| Formula | Space group | Theory | Remark | Result |
|---|---|---|---|---|
| Mo3SnTe8 | Pmm2 | DFT (LDA) | - | density of states within about 0.4 eV of the Fermi level 0.394 states/eV per atom |
| Ti₃CaBa₂O₉ | P-3m1, #164 | DFT-PBEsol | without LO-TO splitting | highest zone-center phonon frequency 788 cm⁻¹ |